BaLaNbVO$_6$ (R$\bar{3}$)
functional: HSE06
volume: 13.1 Å³ per atom

CuMg3SbF5 (Pmn21)
functional: r2SCAN+rVV10
volume: 13.0 Å³ per atom

KNaW2O6 (P4/mmm)
functional: r²SCAN
volume: 11.9 Å³ per atom

Pt2SnVSe6 (P63/mcm)
functional: r2SCAN+rVV10
volume: 24.2 Å³ per atom

ZrRh4Ir (F-43m)
functional: r²SCAN
volume: 15.4 Å³ per atom

Sc4Si (P-421c)
functional: r²SCAN
volume: 22.7 Å³ per atom

Cu$_6$InP$_3$ (P3m1)
functional: r2SCAN+rVV10
volume: 15.0 Å³ per atom

Cs2BaFeI5F (Cm)
functional: r2SCAN+U
volume: 41.8 Å³ per atom